First-principles data

r2SCAN+rVV10 gives the Ti-Co-Pt-Al compound TiCoPtAl (space group F-43m) a θD from elastic constants of 424.3 K.

revTPSS predicts that AuCs5O2Te (space group P4/mmm) (-0.75% uniaxial strain parallel to [001]) (remark: doubtful) has a me* of 0.60 m0.

DFT (LDA) gives WGe2 (space group P6222) a D(E) averaged from about 0.2 eV below to about 0.2 eV above EF of 0.334 states/eV per atom.

DFT-HSE06 gives Cd2OSe (space group I-42d) (at 8 GPa) a calculated band gap Eg of 1.00 eV.

DFT-PBEsol gives Mn2GeSe4 (space group I-42m) a unit-cell edge length a of 5.512 Å, a c lattice constant of 10.99 Å, a mass density of 4.956 g/cc and a mean NN distance of 2.410 Å. Measurements on Mn2GeSe4 (orthorhombic) find a density of 5.062 g/cm³ (X-ray density from lattice parameters).

r2SCAN+SOC gives cesium mercury thallium chloride (CsHgTlCl6) (space group P312) a me* of 0.97 m0.

HSE12s predicts that ordered Mg0.25Cd0.75O (space group Pmmm) ((001) plane strained biaxially by -1.5%) has a calculated band gap Eg of 1.51 eV.

DFT-r2SCAN gives ordered CaZr0.5Ti0.5O3 (space group P4/mmm) an E_onset (α = 10 μm⁻¹) of 3.781 eV, a reflectivity R(λ = 589 nm) of 15.38 %, a 589 nm refractive index of 2.291, a k (589 nm) of 0.000, a 193 nm refractive index of 2.601 and a k (193 nm) of 1.375.

SevenNet-l3i5 (machine-learned potential) predicts that BaSrIn4O8 (space group Pm) (at 12 GPa) has an atomic volume of 14.4 Å³/atom.

WC predicts that magnesium hafnium carbide (MgHf2C) (space group R3m) has a D(E) averaged from about 0.2 eV below to about 0.2 eV above EF of 0.623 states/eV per atom and a ⟨vF⟩ of 3.315 10⁵ m/s.

DFT-HSE06 gives the Ta-Cr compound Ta7Cr (space group I4/mmm) (same cell size and shape as V7Cr) a D(E) averaged from about 0.2 eV below to about 0.2 eV above EF of 0.725 states/eV per atom.

AM05 gives the Mn-Co-Al compound MnCo3Al2 (space group P-3m1) (-1.5% uniaxial strain parallel to [0001]) a magnetic moment of 0.68 μ_B/atom.

rev-vdW-DF2 gives gold copper sulfide (AuCu2S2) (space group I4/mmm) (same cell size and shape as AuAg2S2) a D(E) averaged from about 0.2 eV below to about 0.2 eV above EF of 0.286 states/eV per atom.

DFT-HSE06 gives the V-Cr-Ta compound V8CrTa (space group C2/m) an atomic volume of 13.4 Å³/atom.

PET-OMat-S (machine-learned potential) predicts that the V-Ru compound V5Ru3 (space group P4/mmm) ((001) plane strained biaxially by +2.25%) has an atomic volume of 13.8 Å³/atom.

r2SCAN+D3(BJ) gives zirconium titanium tin sulfide (ZrTiSnS6) (space group R-3) (R-3 site ordering, fraction of unlike pairs = 100%) an atomic volume of 21.8 Å³/atom.

DFT-PBEsol predicts that As4In8N3P (space group P3m1) has an atomic volume of 22.7 Å³/atom.

PBEsol+DMFT predicts that the Hf-Co compound Hf2Co (space group I4/mcm) has a largest lasting magnetic moment of any d shell in the paramagnetic regime of 0.139 μ_B, a maximum short-time (τ = 0) d-shell moment of 1.433 μ_B and an effective mass enhancement of 1.117.

MACE-MPA-0 (machine-learned potential) gives TaNb4 (space group C2/m) an atomic volume of 18.3 Å³/atom.

DFT-PBEsol predicts that calcium iron nitride (Ca2FeN2) (space group C2/m) (remark: not the ground state) has a DOS spin polarization near EF of 4.35 %, an isotropic shear modulus μ (Hill approximation) of 46.80 GPa, a modulus of elasticity (Hill average) of 119.0 GPa, a max. atomic spin moment ms of 1.448 μ_B, a Poisson's ratio from the Hill-averaged bulk and shear moduli of 0.271 and a polycrystalline longitudinal sound velocity of 6.352 km/s.

DFT-PBEsol predicts that lithium calcium copper oxide (LiCa2CuO4) (space group P4/mmm) has a mass density of 3.936 g/cc, a mean NN distance of 2.009 Å, a unit-cell edge length a of 5.364 Å, a c lattice constant of 3.147 Å and an average Ca-site bond length (8 nearest neighbors) of 2.465 Å.

DFT-r2SCAN predicts that the Ta-Ni compound TaNi7 (space group Fm-3m) (+3% strain along [110], no Poisson relaxation) (remark: doubtful) has a DOS spin polarization near EF of -78.54 %, a max. atomic spin moment ms of 0.999 μ_B, a strain energy of 10.29 meV/atom and a uniaxial stress (+ tensile, − compressive) of 9.647 GPa.

DFT-PBEsol gives tin telluride (SnTe2) (space group P-6m2) (remark: doubtful: it includes the strain energy of another functional's geometry) an E_f of -0.05 eV atom⁻¹.

rMS-RPBEl gives BiCaNaO6Ti (space group F-43m) an atomic volume of 13.1 Å³/atom.